Computed values

crystal & case & theory & remark & oxygen-17 quadrupolar coupling C_Q [MHz] \\
\hline
low-density non-crystalline InGaZnO4 (mass density 4.75 g/cm³) & O atom (bonded to 1 In, 1 Ga and 1 Zn; 2.90 Å from the defect) at an O vacancy holding one H (charge +1; as H on metal; the missing O was bonded to 2 In and 1 Ga; nearest metals Ga at 1.7 Å, In at 2.1 Å, Zn at 3.3 Å, In at 3.4 Å and In at 3.6 Å) & LAK on r²SCAN geometries & such values missed their lab check; a learned potential made the glass; includes a lasting rearrangement of the glass & 4.91 \\
amorphous InZnO_x (In/Zn = 1/1) & O atom (bonded to 4 In; 3.98 Å from the defect) at interstitial H (charge +1; as a hydroxyl; nearest metals Zn at 2.3 Å, Zn at 2.5 Å, In at 2.6 Å, Zn at 2.9 Å and In at 2.9 Å) & LAK on r²SCAN geometries & such values missed their lab check; a learned potential made the glass; the sign means little, as η is near 1 & -2.50 \\